Task: estimate the PBE result for CoPd [R-3m, no. 166].
Answer: average DOS within approximately ±0.2 eV of the Fermi level 1.067 states/eV per atom, average Fermi velocity 3.206 10⁵ m/s, spin polarization around the Fermi energy -63.75 %, highest spin magnetic moment among all atomic sites 1.855 μB, free-carrier plasma energy averaged over all directions 6.133 eV and free-carrier plasma energy in the ab plane 6.577 eV
Measurements on CoPd (phase not stated) find an ordered moment of 1.97 μB (for Co, neutron diffraction).